DFT results

Formula	Space group	Method	Remark	Result
Ba3In2O5Se	P4/mmm	r²SCAN + spin-orbit coupling	The undoped crystal's own electrons and holes change the coefficient by 10 μV/K or more up to 10¹⁹ per cm³ at 900 K, and the second set's often at heavier doping and lower temperature too. Those values hang on the gap, and on giving electrons and holes the same relaxation time. r2SCAN usually makes a gap too narrow. HSE06 gives these bands a gap of 1.31 eV	Seebeck coefficient at zero doping and 600 K with 1/τ(E) ∝ DOS(E) -680 μV/K; Seebeck coefficient at zero doping and 900 K with 1/τ(E) ∝ DOS(E) -462 μV/K
Ba2Mg2P3	No. 12	r²SCAN+rVV10 and r²SCAN	-	mean LO phonon frequency ωLO 31 meV